PET-OMat-S (machine-learned potential) run on Fe5NiAl6 (space group Cmmm) finished: bulk elastic modulus = 166 GPa
DFT-PBEsol run on RuCo2Ni (space group R3m) finished: bulk elastic modulus = 253 GPa
DFT-PBEsol run on MgZrSb2 (space group P-3m1) finished: bulk elastic modulus = 67 GPa
rVV10 run on NbMo3S4Se4 (space group P-6m2) finished: bulk elastic modulus = 53 GPa
DFT-PBEsol run on BaZrNb2O8 (space group P-3m1) finished: bulk elastic modulus = 65 GPa
PET-OMat-S (machine-learned potential) run on Ca4Cd3Ag (space group Im-3m) finished: bulk elastic modulus = 30 GPa
DFT-PBEsol run on CsCaHF2 (space group P4/mmm) finished: bulk elastic modulus = 42 GPa
DFT-PBEsol run on HfPd5In4 (space group P4/mmm) finished: bulk elastic modulus = 135 GPa